| formula | symmetry | system | experimental value | theory | remark | result |
|---|---|---|---|---|---|---|
| MgTiRhIn | F-43m | - | - | MS1 | - | volume 16.6 Å³ per atom |
| Hg$_{3}$Te$_{2}$I$_{2}$ | I2$_{1}$3, cubic | - | - | rSCAN | - | m$_{e}$* 0.28 m₀ |
| potassium tellurate | I4/mmm, tetragonal | - | - | HSE06 | - | theoretical minimum direct band gap 3.891 eV |
| Mg$_{5}$SSe$_{4}$ | Immm, orthorhombic | - | - | PBEsol | - | Hill-averaged shear modulus G$_{H}$ 46.02 GPa; VRH Young's modulus 112.4 GPa; VRH Poisson's ratio 0.221; longitudinal sound velocity v$_{l}$ (polycrystalline) 5.693 km/s; shear sound speed (polycrystalline) 3.407 km/s |
| hexagonal Mn3Ge | P63/mmc | +2.4% biaxial strain in the (11-20) plane, other dimensions held | unstrained Mn3Ge (D0_22, I4/mmm): saturation moment per atom 0.23 μB (298 K, composition Mn3.4Ge) | r²SCAN+rVV10 | - | total magnetic moment per atom 2.73 μB/atom |
| Bi$_{4}$Te$_{3}$S$_{3}$ | Pmn2$_{1}$, orthorhombic | - | - | optB86b-vdW | - | m$_{e}$* 0.28 m₀ |
| MoPdNi$_{4}$ | F$\bar{4}$3m, cubic | - | - | PBEsol | - | volume 11.7 Å³ per atom |
| TaWN2 | P-6 | - | - | PET-OMat-S (machine-learned potential) | - | E$_{f}$ -0.77 eV atom⁻¹ |
| TiRhCuAl | F$\bar{4}$3m, cubic | - | - | BEEF-vdW | - | C44 84.62 GPa; VRH Poisson's ratio 0.353; longitudinal sound velocity v$_{l}$ (polycrystalline) 5.641 km/s; shear sound speed (polycrystalline) 2.689 km/s; Θ$_{D}$ (elastic) 371.4 K |
| MgTiGa$_{2}$ | P4/mmm, tetragonal | - | - | HSE06 | - | electronic DOS in a window of about ±0.2 eV centered on the Fermi energy 0.277 states/eV per atom; mean magnitude of the group velocity on the Fermi surface 6.930 10⁵ m/s |
| Ca2Pt2Ga | Immm | - | - | TPSS | - | theoretical band gap 0.00 eV |
| monoclinic Ag2Rb3KSb2 | #6 | - | - | PBEsol | - | theoretical band gap 1.15 eV |
| Cu$_{2}$VTeS$_{3}$ | Cm, monoclinic | - | - | HSE06+D3(BJ) | - | volume 20.3 Å³ per atom |
| Rb$_{2}$CaMgSb$_{2}$ | P$\bar{4}$m2, tetragonal | - | - | r2SCAN | - | volume 37.5 Å³ per atom |
| CmPd$_{2}$ | Fd$\bar{3}$m, cubic | - | - | PBEsol | not the ground state | maximum atom-resolved spin moment 6.716 Bohr magnetons; VRH Poisson's ratio 0.342; longitudinal sound velocity v$_{l}$ (polycrystalline) 3.818 km/s; shear sound speed (polycrystalline) 1.872 km/s; Θ$_{D}$ (elastic) 237.2 K |
| ZrNbAl4 | F-43m | +1% biaxial strain in the (001) plane, other dimensions held | - | PBEsol | without LO-TO splitting | ω$_{max}$(Γ) 509 cm⁻¹ |